Computed values

HSE12 run on B6HfTi2 in P6/mmm finished: computed E_gap = 0.00 eV